According to DFT (PBEsol), Pt_5 cluster on bare TaN(100) with a distorted cubic structure of the substrate (lowest heaped or upright form) (remark: a soft, vacancy-free slab, unlike the real crystal) has a minimum Pt-Pt interatomic distance in the cluster of 2.48 Å, a shortest distance to a surface N atom of 2.09 Å, a net Bader charge of the cluster of -1.88 e, a ms of the cluster (Hirshfeld, net) of 0.0 μB and a metal–support adhesion energy of the whole cluster, with the free cluster held in its adsorbed shape (positive if bound) of 14.05 eV.

According to TASK on r2SCAN geometries, SnO₂ (P42/mnm) heavily doped with Cl to 1.1×10²¹ cm⁻³ (2.08% substitution of O) (periodic array of neutral dopants, at the undoped r2SCAN lattice, site symmetry mm2, no spin-orbit coupling) (remark: the same calculation in HSE06 missed its lab check; another form is close in energy, and other methods may prefer it) has a ΔEBM (pristine host, rigid-band model, equal electron density) of 1.405 eV, an optical effective mass of the undoped host in the rigid-band approximation at the same electron concentration of 0.414 mₑ and an unscreened ħω_p (undoped host, rigid bands, same electron concentration) of 1.96 eV.

According to r2SCAN meta-GGA, t-HfO₂:Al (P42/nmc) with 6.25% Al on the cation sublattice and 1.56% charge-compensating V_O on the O sublattice (clamped to the polar phase's (001) plane at -1% biaxial strain, in its own lowest orientation, one quasi-random Hf30Al2O63 cell) (remark: not checked against measurements; the tetragonal cell is distorted, and is tetragonal only on average) has a shortest pseudocubic lattice parameter of 4.960 Å, a middle pseudocubic lattice parameter of 5.093 Å and a longest edge of the pseudocubic cell of 5.191 Å.

According to r2SCAN+rVV10, tetrakis(dimethylamido)hafnium adsorbed on a full inhibitor layer of butanethiol (bound by BuSH + OH* → C4H9S* + H2O; 5.2 per nm²) on a-InGaZnO₄ (6.9 OH/nm²) (1.16 nm² cell) (remark: not checked against measurements; one patch of a glass that a learned potential made; the slab has a lower form) has an adsorption energy for molecular (undissociated) adsorption, negative if favourable of -0.72 eV.

According to PBEsol on r2SCAN+rVV10 geometries, La in place of Al at the 180° domain wall on (21-30) in wurtzite AlN (an IDB* with a kink every 2½ cells, whose step moves those kinks, charge 0, one defect per 82 Å² of wall) (remark: not checked against measurements) has a magnitude of the defect energy difference between the two domains of 0.001 eV.

According to r2SCAN meta-GGA, La substituting for Hf in a stack of amorphous HfO₂ sandwiched between W(110) electrodes, with 6.2 nm⁻² of excess O (2.7 Å from the electrode's outer plane at interface 1, at a site bonded to 7 O, 8.8×10¹³ per cm²) (remark: one site in one model; includes a wider rearrangement of the stack; another form of the defect shifts it differently; only its sign was checked against measurements) has a shift in electron barrier height (positive if the EWF increases) of 0.48 eV.

According to r2SCAN+rVV10, the reaction AlH2* + F* + SiH4(g) → AlH3* + SiH3F(g) at a top Al atom (originally bonded to 5 F) on α-AlF3(11-20) (1.39 nm² cell) (remark: not checked against measurements; a state may be metastable) has a ligand uptake energy (negative = exothermic) of 1.19 eV.

According to r2SCAN+rVV10, the removal of one surface atom as Au(g) on pristine Au(100) surface (1.34 nm² cell) (remark: not checked against measurements; an upper bound) has an energy cost of removal at the easiest site found, with any ligands abstracted from the surface of 4.23 eV.

At the B3LYP-D4/C-PCM with 12 explicit outer waters level, the dication [Ru(HO₂)(OH)(H₂O)₄]²⁺ in water (octahedral, triplet, ligand bound by 1 O, protonated at O; ligand, in any protonation state: peroxide) shows an average distance between Ru and the ligand's coordinating O of 1.891 Å, a mean ruthenium–oxygen distance for coordinated OH⁻ of 1.885 Å, an average Ru–O distance to the coordinated water molecules of 2.073 Å, a number of hydrogen bonds donated to outer-sphere water molecules of 9 and a number of solute–outer water hydrogen bonds with the solute as acceptor of 1.

At the r2SCAN+rVV10 on rescaled rev-vdW-DF2 geometries level, Cl substituting for one Si atom at a depth of 1.4 Å in Si-terminated NiSi₂(111) (Cl relaxes off the site) (remark: the same calculation in rev-vdW-DF2 missed its lab check on pure metals; metastable, as the impurity lies over 1 eV lower away from the site) shows a formation energy of substitutional Cl on the Si site relative to HCl(g) − 1/2 H₂(g) and Si(s) of 3.39 eV and an impurity segregation energy, E(this site) − E(same site type 4.6 Å deep) of -0.09 eV.

At the RPBE//rev-vdW-DF2 level, the decomposition of adsorbed SiHOCH(CH₂N(CH₃)₂)(CH₃) to adsorbed SiOCH(CH₂N(CH₃)₂)(CH₃) and adsorbed H over the Ni/Si-terminated (111) surface of NiSi (remark: the surface itself rearranges; the saddle has no imaginary mode on a rigid slab; the top lies below the separated reactants or products) shows an activation energy from the adsorbed reactant of -0.02 eV.

According to r2SCAN+rVV10, the reaction Ge (adatom) + Si (top layer) → Ge (top layer) + Si (adatom) (an adatom's exchange into the top layer) on biaxially strained (−1.5%) clean Si(001)-(2×1) (2.29 nm² cell) (remark: not checked against measurements; a bare dimer is flat rather than buckled in some state) has a reaction energy, E(products) − E(reactants) of 0.29 eV.